First-principles data

* alpha-nickel monosulfide (P6₃/mmc, hexagonal): r2SCAN resistivity ρ at 300 K 42.7 μΩ·cm
* InGaNSb (R3m, rhombohedral): PBEsol (remark: doubtful) resistivity ρ at 300 K 47.3 μΩ·cm